Relaxed structures from a DFT study of Be on Ga's site at the perfect screw dislocation in GaAs (F-43m)

They can include metastable forms and reference structures, such as a clean host or a free molecule. Learned potentials proposed many of the starting structures, and made any amorphous part.

The defect in the dipole's cell (As288BeGa287, net moment 1 μB), relaxed in r2SCAN:
576
Lattice="21.2493 -19.6576 2.0034 20.655 19.6576 -2.0062 0 0 16.0337" pbc="T T T"
Ga 30.107 10.235 -0.976
As 27.776 9.471 -0.756
Ga 13.838 6.892 -0.675
As 13.841 9.346 -0.745
As 25.46 6.195 -0.566
Ga 16.154 10.181 -0.597
Ga 23.123 10.263 -0.569
As 16.151 12.636 -0.56
Ga 25.431 13.558 -0.595
As 18.51 6.125 -0.503
Ga 20.82 6.968 -0.488
As 20.81 9.422 -0.529
As 23.115 12.719 -0.508
Ga 18.46 13.477 -0.474
Ga 18.539 3.673 -0.358
As 18.436 15.93 -0.326
Ga 20.736 16.785 -0.297
Ga 40.73 0.401 0.024
As 20.657 19.233 -0.03
Ga 5.79 0.483 0.112
As 25.731 -3.63 0.39
Ga 14.124 -2.954 0.382
As 5.688 2.923 0.384
Ga 35.972 3.605 0.422
Ga 28.049 -2.766 0.47
As 33.653 2.739 0.572
Ga 8.003 3.696 0.62
As 11.855 -3.882 0.692
As 8.009 6.163 0.734
As 30.4 -6.947 0.838
Ga 11.813 -6.297 0.77
Ga 31.287 6.941 0.888
As 10.334 9.403 0.983
As 31.289 9.401 0.974
As 9.461 -6.968 1.116
Ga 10.329 6.942 1.063
Ga 32.71 -6.143 1.178
As 32.689 -3.662 1.237
Ga 28.926 3.757 1.204
As 28.951 6.199 1.189
Ga 12.662 10.186 1.207
As 12.727 2.785 1.331
Ga 26.615 10.282 1.29
As 15.017 6.092 1.375
Ga 24.298 7.002 1.449
As 17.323 9.381 1.425
As 24.295 9.457 1.42
As 26.616 12.742 1.362
Ga 14.973 13.459 1.425
Ga 7.042 -2.767 1.526
Ga 15.03 3.634 1.522
As 21.988 6.159 1.526
Ga 17.331 6.925 1.476
Ga 19.635 10.219 1.475
As 19.624 12.674 1.525
Ga 21.933 13.516 1.52
As 4.741 -3.64 1.583
Ga 35.019 -2.916 1.573
As 26.633 2.932 1.569
As 10.714 -0.568 1.661
As 19.71 2.851 1.683
Ga 22.01 3.704 1.666
As 21.898 15.968 1.678
As 34.865 -0.473 1.887
Ga 12.948 0.37 1.919
Ga 26.652 0.489 1.871
As 17.506 -0.453 2.027
As 24.388 -0.392 1.977
Ga 2.28 0.438 2.003
Ga 19.798 0.404 1.975
Ga 37.198 0.368 1.995
As 6.96 -0.332 2.094
As 20.004 -16.807 2.291
Ga 22.308 -15.953 2.306
As 22.209 -3.686 2.291
Ga 17.572 -2.905 2.276
Ga 24.515 -2.836 2.328
As 22.282 -13.499 2.443
As 19.926 -6.986 2.442
Ga 22.237 -6.141 2.446
As 15.271 -3.754 2.404
As 37.156 2.81 2.38
Ga 4.532 3.731 2.406
Ga 17.622 -12.745 2.488
Ga 24.593 -12.663 2.517
As 17.619 -10.286 2.54
As 24.591 -10.205 2.547
Ga 19.933 -9.443 2.491
Ga 15.28 -6.208 2.537
As 15.304 -13.587 2.584
As 26.907 -6.908 2.608
As 29.248 -3.638 2.608
Ga 10.613 -2.914 2.612
Ga 26.903 -9.363 2.679
As 9.176 3.013 2.722
Ga 32.494 3.614 2.718
Ga 12.964 -9.483 2.754
As 12.969 -7.032 2.77
Ga 29.236 -6.105 2.787
As 32.468 6.084 2.824
Ga 30.112 10.24 3.031
Ga 9.077 0.608 3.068
As 11.522 6.11 3.136
As 33.91 -7.018 3.192
Ga 8.29 -6.1 3.185
As 30.115 3.012 3.199
Ga 11.524 3.642 3.23
Ga 31.542 -2.918 3.278
Ga 13.84 6.921 3.334
Ga 27.79 6.983 3.251
As 13.83 9.383 3.262
As 27.788 9.445 3.255
As 8.315 -3.63 3.36
As 25.467 6.191 3.447
Ga 16.149 10.195 3.41
Ga 23.119 10.256 3.439
As 16.14 12.651 3.443
Ga 25.426 13.55 3.405
Ga 29.882 0.651 3.473
As 18.502 6.114 3.504
Ga 20.813 6.959 3.52
As 20.806 9.415 3.477
As 23.112 12.711 3.497
Ga 18.452 13.487 3.534
As 36.207 -3.744 3.563
Ga 3.543 -2.833 3.646
As 16.218 2.81 3.586
Ga 25.477 3.741 3.58
Ga 38.51 -2.902 3.691
As 23.181 2.888 3.689
Ga 18.528 3.658 3.651
As 18.421 15.942 3.681
Ga 20.723 16.792 3.714
As 38.437 -0.452 3.944
As 27.773 -0.385 3.95
As 3.387 -0.394 3.988
As 20.976 -0.423 3.996
Ga 16.267 0.372 3.97
Ga 23.258 0.439 3.963
Ga 33.853 0.359 4.041
Ga 40.733 0.401 3.999
As 20.634 19.241 3.988
As 13.939 -0.483 4.07
Ga 5.654 0.44 4.074
As 23.478 -16.771 4.286
Ga 18.815 -16.002 4.324
As 18.741 -3.727 4.294
Ga 21.042 -2.873 4.265
As 31.652 -0.647 4.263
Ga 18.762 -6.182 4.44
As 25.691 -3.649 4.403
Ga 14.079 -2.928 4.389
As 5.709 2.908 4.393
As 18.795 -13.545 4.471
As 25.761 -13.473 4.527
Ga 21.108 -12.7 4.456
As 21.101 -10.243 4.497
Ga 23.417 -9.403 4.535
As 16.452 -7.025 4.527
As 23.407 -6.946 4.478
Ga 28.011 -2.828 4.494
Ga 35.971 3.622 4.452
Ga 14.139 -12.773 4.636
Ga 16.454 -9.481 4.561
Ga 25.722 -6.108 4.57
As 33.662 2.772 4.639
Ga 28.074 -12.653 4.699
As 14.141 -10.319 4.707
As 28.076 -10.2 4.706
As 11.746 -3.665 4.677
Ga 7.997 3.833 4.68
Ga 11.759 -6.151 4.77
As 7.987 6.255 4.757
Ga 30.402 -9.419 4.936
As 30.413 -6.964 4.854
Ga 31.288 6.928 4.9
As 10.338 9.415 4.994
As 31.288 9.391 4.978
As 9.451 -6.953 5.131
Ga 10.333 6.957 5.07
Ga 32.762 -6.269 5.195
As 28.963 6.155 5.227
Ga 12.665 10.188 5.247
As 32.781 -3.851 5.253
Ga 26.607 10.28 5.285
As 12.721 2.734 5.369
Ga 28.945 3.693 5.361
As 15.011 6.075 5.377
As 17.321 9.377 5.427
As 24.291 9.451 5.427
As 26.602 12.734 5.367
Ga 14.979 13.452 5.449
Ga 7.06 -2.81 5.499
Ga 15.028 3.61 5.537
As 21.986 6.156 5.532
Ga 17.326 6.918 5.483
Ga 24.295 6.996 5.46
Ga 19.635 10.219 5.48
As 19.627 12.677 5.526
Ga 21.939 13.522 5.524
As 4.746 -3.655 5.582
Ga 35.056 -2.94 5.586
As 26.631 2.914 5.597
Ga 9.041 0.555 5.673
As 19.71 2.85 5.687
Ga 22.011 3.703 5.674
As 21.909 15.977 5.677
As 35.092 -0.493 5.947
Ga 19.789 0.401 5.947
As 17.506 -0.461 5.971
As 6.833 -0.389 6.024
As 24.399 -0.391 6.015
Ga 2.274 0.439 6.045
Ga 37.345 0.367 6.014
Ga 26.681 0.479 5.951
Ga 12.854 0.329 6.133
As 19.999 -16.809 6.292
Ga 22.303 -15.961 6.307
As 22.204 -3.688 6.308
Ga 17.563 -2.909 6.269
As 22.283 -13.506 6.448
As 15.264 -3.762 6.383
Ga 24.508 -2.836 6.353
As 37.185 2.807 6.386
Ga 4.528 3.729 6.387
Ga 17.623 -12.739 6.5
Ga 24.595 -12.664 6.525
Ga 19.933 -9.442 6.503
As 19.924 -6.985 6.456
Ga 15.277 -6.216 6.532
Ga 22.235 -6.143 6.46
As 15.309 -13.576 6.607
As 17.619 -10.281 6.554
As 24.588 -10.21 6.555
As 26.902 -6.929 6.612
As 29.241 -3.654 6.617
Ga 12.96 -9.487 6.728
Ga 26.907 -9.387 6.683
As 12.959 -7.031 6.717
As 9.17 2.869 6.654
Ga 29.226 -6.114 6.788
Ga 10.611 -3.016 6.824
Ga 32.422 3.625 6.789
As 32.459 6.094 6.848
Ga 30.107 10.231 7.037
As 10.698 -0.591 7.082
As 31.694 -0.578 7.108
As 11.507 6.102 7.139
Ga 8.269 -6.11 7.203
Ga 31.585 -2.991 7.185
Ga 11.48 3.64 7.205
Ga 27.771 7.017 7.243
As 33.913 -7.018 7.261
As 30.119 2.834 7.329
Ga 13.838 6.891 7.339
As 13.841 9.345 7.269
As 27.776 9.464 7.252
As 8.273 -3.653 7.398
Ga 16.155 10.18 7.419
Ga 23.123 10.264 7.446
Ga 25.43 13.558 7.415
As 18.51 6.124 7.512
As 25.463 6.183 7.454
Ga 20.82 6.966 7.528
As 20.809 9.422 7.485
As 16.153 12.635 7.453
As 23.114 12.72 7.506
Ga 18.461 13.478 7.542
As 36.211 -3.753 7.596
Ga 3.558 -2.824 7.646
As 16.242 2.816 7.601
Ga 25.478 3.729 7.613
Ga 38.51 -2.906 7.716
As 23.173 2.887 7.7
Ga 18.54 3.671 7.658
As 18.438 15.931 7.688
Ga 20.737 16.787 7.718
As 38.45 -0.458 8.007
As 3.483 -0.38 8.001
As 20.922 -0.422 8.004
As 27.793 -0.39 8.007
Ga 33.809 0.313 7.95
Ga 16.435 0.38 7.972
Ga 23.209 0.438 7.969
Ga 40.73 0.402 8.034
As 20.657 19.235 7.984
As 14.192 -0.505 8.057
Ga 5.787 0.483 8.127
As 23.471 -16.768 8.296
Ga 18.828 -15.993 8.334
As 18.721 -3.722 8.301
Ga 21.022 -2.871 8.272
Ga 18.75 -6.178 8.448
As 25.694 -3.662 8.413
Ga 14.125 -2.955 8.398
Ga 30.007 0.528 8.423
As 5.686 2.923 8.4
Ga 35.98 3.614 8.447
As 18.805 -13.54 8.478
As 25.763 -13.473 8.538
Ga 21.115 -12.699 8.461
As 21.105 -10.244 8.505
Ga 23.418 -9.405 8.544
As 16.438 -7.016 8.537
As 23.408 -6.951 8.487
Ga 28.005 -2.813 8.501
Ga 16.445 -9.474 8.572
Ga 25.723 -6.116 8.575
As 33.679 2.741 8.627
Ga 8.002 3.695 8.636
Ga 14.129 -12.752 8.651
Ga 28.07 -12.633 8.743
As 14.123 -10.288 8.717
As 28.076 -10.183 8.733
As 11.855 -3.883 8.708
Ga 11.812 -6.298 8.786
As 8.008 6.161 8.75
Ga 30.409 -9.412 8.95
As 30.409 -6.949 8.861
Ga 31.287 6.958 8.912
As 10.336 9.398 9.001
As 31.292 9.415 8.992
As 9.461 -6.971 9.13
Ga 10.329 6.938 9.081
Ga 32.725 -6.165 9.223
As 28.941 6.254 9.222
Ga 12.668 10.167 9.231
As 32.719 -3.693 9.309
As 12.727 2.784 9.347
Ga 28.956 3.83 9.292
Ga 26.613 10.287 9.297
As 15.017 6.09 9.39
As 17.324 9.379 9.44
As 24.295 9.458 9.433
As 26.616 12.747 9.372
Ga 14.985 13.443 9.449
Ga 7.041 -2.767 9.54
Ga 15.031 3.633 9.537
As 21.988 6.158 9.542
Ga 17.331 6.923 9.492
Ga 24.299 7.002 9.465
Ga 19.636 10.219 9.49
As 19.626 12.673 9.54
Ga 21.934 13.517 9.535
As 4.739 -3.639 9.595
Ga 35.043 -2.935 9.605
As 26.666 2.908 9.601
As 10.715 -0.568 9.675
As 19.71 2.852 9.702
Ga 22.01 3.703 9.686
As 21.899 15.969 9.694
Ga 12.949 0.369 9.934
Ga 26.611 0.44 9.95
As 17.505 -0.452 10.048
As 34.957 -0.489 9.954
As 24.343 -0.396 10.017
Ga 2.28 0.439 10.019
Ga 19.797 0.405 10.002
Ga 37.258 0.375 10.032
As 6.958 -0.332 10.109
As 20.006 -16.805 10.304
Ga 22.308 -15.952 10.321
As 22.195 -3.692 10.309
Ga 17.573 -2.903 10.295
As 15.272 -3.751 10.421
Ga 24.495 -2.837 10.35
As 37.179 2.817 10.398
Ga 4.532 3.731 10.422
As 22.283 -13.498 10.459
Ga 17.627 -12.741 10.505
Ga 24.594 -12.661 10.533
Ga 19.933 -9.443 10.508
As 19.922 -6.987 10.459
Ga 22.231 -6.145 10.464
As 15.313 -13.58 10.604
As 17.62 -10.283 10.557
As 24.592 -10.203 10.564
As 26.911 -6.905 10.624
Ga 15.281 -6.204 10.555
As 29.266 -3.621 10.631
Ga 10.614 -2.914 10.627
Ga 26.906 -9.361 10.697
As 9.175 3.012 10.738
Ga 32.484 3.652 10.746
Ga 12.967 -9.475 10.771
As 12.97 -7.026 10.787
Ga 29.241 -6.093 10.802
As 32.48 6.115 10.845
Ga 30.005 0.64 10.968
Ga 30.112 10.254 11.047
Ga 9.077 0.607 11.083
As 33.924 -7.043 11.224
Ga 8.29 -6.098 11.199
Ga 11.524 3.64 11.247
As 11.523 6.106 11.153
Ga 31.577 -2.922 11.349
As 30.131 3.048 11.264
Ga 27.771 7.031 11.269
As 13.835 9.371 11.285
As 27.78 9.481 11.274
As 8.316 -3.628 11.374
Ga 13.843 6.912 11.353
Ga 16.154 10.187 11.429
Ga 25.427 13.55 11.421
As 18.502 6.115 11.521
As 25.465 6.193 11.461
Ga 20.813 6.961 11.536
As 20.807 9.416 11.493
Ga 23.12 10.258 11.454
As 16.148 12.642 11.466
As 23.112 12.712 11.513
As 36.228 -3.761 11.59
As 16.217 2.811 11.603
Ga 25.485 3.737 11.583
Ga 18.458 13.482 11.553
Ga 38.525 -2.907 11.715
Ga 3.545 -2.833 11.661
As 23.184 2.892 11.709
Ga 18.526 3.659 11.668
As 18.429 15.937 11.704
Ga 20.729 16.791 11.734
As 27.906 -0.319 11.948
As 38.467 -0.456 11.98
As 3.386 -0.394 12.004
As 20.974 -0.419 12.029
Ga 16.265 0.373 11.989
Ga 23.256 0.445 12.006
Ga 40.755 0.403 12.026
As 20.643 19.239 12.014
As 13.938 -0.481 12.088
Ga 5.654 0.439 12.09
Ga 33.936 0.374 12.062
As 23.479 -16.77 12.302
Ga 18.831 -15.995 12.342
As 18.742 -3.723 12.313
Ga 21.042 -2.869 12.287
As 31.702 -0.565 12.27
As 25.694 -3.636 12.412
Ga 14.08 -2.925 12.406
As 5.708 2.908 12.41
As 18.804 -13.539 12.488
As 25.76 -13.473 12.544
Ga 21.115 -12.695 12.473
As 21.106 -10.238 12.514
As 16.456 -7.018 12.544
As 23.411 -6.94 12.493
Ga 18.765 -6.177 12.458
Ga 27.996 -2.763 12.471
Ga 35.996 3.638 12.464
Ga 16.46 -9.472 12.579
Ga 23.42 -9.398 12.551
Ga 25.726 -6.096 12.581
As 33.693 2.788 12.638
Ga 14.149 -12.755 12.652
Ga 28.074 -12.654 12.716
As 14.148 -10.304 12.725
As 28.076 -10.201 12.723
As 11.746 -3.66 12.694
Ga 7.997 3.832 12.696
Ga 11.761 -6.144 12.787
As 7.987 6.254 12.774
As 30.41 -6.967 12.868
Ga 31.287 6.956 12.91
Ga 30.402 -9.423 12.952
As 10.338 9.412 13.01
As 31.29 9.413 12.995
As 9.452 -6.941 13.148
Ga 10.333 6.955 13.086
Ga 32.76 -6.293 13.214
As 28.953 6.22 13.235
As 32.799 -3.875 13.284
Ga 28.94 3.779 13.323
Ga 12.666 10.18 13.265
Ga 26.603 10.29 13.311
As 12.72 2.734 13.387
As 15.012 6.073 13.398
As 17.323 9.375 13.447
As 24.29 9.456 13.443
As 26.601 12.742 13.388
Ga 7.061 -2.81 13.515
As 21.984 6.16 13.549
Ga 17.327 6.917 13.502
Ga 24.293 7.001 13.47
Ga 19.637 10.218 13.498
As 19.63 12.674 13.546
Ga 14.981 13.446 13.467
Ga 21.942 13.52 13.542
As 4.747 -3.655 13.598
Ga 35.071 -2.959 13.603
As 26.647 2.933 13.602
Ga 15.028 3.609 13.556
Ga 9.041 0.555 13.689
As 19.707 2.853 13.704
Ga 22.007 3.707 13.685
As 21.912 15.975 13.697
As 17.503 -0.459 13.992
As 35.122 -0.51 13.964
As 6.832 -0.389 14.04
As 24.464 -0.371 14.032
Ga 19.785 0.404 13.971
Ga 37.369 0.374 14.043
Ga 26.773 0.49 13.958
Ga 2.281 0.438 14.067
Ga 12.852 0.329 14.151
As 20.009 -16.807 14.311
Ga 22.31 -15.959 14.326
As 22.22 -3.675 14.325
Ga 17.565 -2.907 14.289
As 15.265 -3.758 14.402
Ga 24.526 -2.817 14.368
As 37.194 2.811 14.401
Ga 4.53 3.729 14.405
As 22.286 -13.503 14.466
Ga 17.634 -12.73 14.517
Ga 24.597 -12.662 14.543
Ga 19.94 -9.434 14.52
As 19.932 -6.977 14.473
Ga 15.28 -6.211 14.55
Ga 22.245 -6.132 14.477
As 15.32 -13.563 14.621
As 17.626 -10.273 14.571
As 24.588 -10.208 14.571
As 26.898 -6.929 14.624
As 29.211 -3.66 14.599
Ga 12.964 -9.475 14.745
Ga 26.906 -9.387 14.699
As 12.962 -7.022 14.734
As 9.17 2.869 14.67
Ga 32.429 3.637 14.749
Ga 29.216 -6.117 14.799
Ga 10.611 -3.014 14.842
As 31.571 -0.549 14.802
As 32.457 6.101 14.849
Ga 31.534 -2.981 15.139
As 10.697 -0.589 15.101
Ga 8.269 -6.106 15.222
As 30.109 2.845 15.233
Ga 11.479 3.64 15.222
As 11.507 6.103 15.156
As 33.915 -7.027 15.276
Ga 27.77 7.026 15.266
As 8.273 -3.65 15.416
Be 29.841 0.673 15.4
As 36.212 -3.759 15.619
As 16.242 2.817 15.62
Ga 25.465 3.744 15.593
Ga 38.512 -2.91 15.734
Ga 3.561 -2.825 15.665
As 23.169 2.891 15.71
Ga 33.739 0.329 15.857
As 38.45 -0.463 16.036
As 3.487 -0.382 16.021
As 20.94 -0.417 16.016
As 27.992 -0.313 16.046
Ga 16.43 0.381 15.991
Ga 23.235 0.441 15.972
As 14.189 -0.504 16.075
As 23.474 -16.768 16.316
As 18.728 -3.719 16.318
Ga 21.031 -2.866 16.288
Ga 18.838 -15.989 16.352
As 18.809 -13.536 16.495
Ga 21.119 -12.693 16.479
As 21.112 -10.237 16.522
As 23.422 -6.935 16.503
Ga 18.754 -6.175 16.465
As 25.763 -13.472 16.556
Ga 16.447 -9.472 16.588
Ga 23.425 -9.394 16.561
As 16.442 -7.014 16.554
Ga 25.74 -6.092 16.59
Ga 14.13 -12.749 16.662
As 14.124 -10.286 16.732
As 28.075 -10.183 16.748
Ga 28.071 -12.632 16.76
Ga 30.408 -9.411 16.964
